Calculated properties

compound & symmetry & method & theoretical band gap [eV] \\
\hline
GaIrV & P$\bar{6}$2m & HSE06 & 0.0 \\
Th$_2$NBiO & P3m1 & PBEsol & 0.0 \\